Computed values

Compound, Theory, Smallest bond length between Ta of the adsorbate and Al of the surface [angstrom], Ta-Cl bond length of the adsorbed species [angstrom]
TaCl adsorbed on Al-terminated Al3Ta(110), rev-vdW-DF2, 2.64, 2.28